We ran r2SCAN on full-Heusler Co2FeAl and found that its magnetization M is 1.25 μB/atom. When Co2FeAl (Fm-3m) is measured, the saturation moment per atom is 1.32 μB (L2_1, 4 K).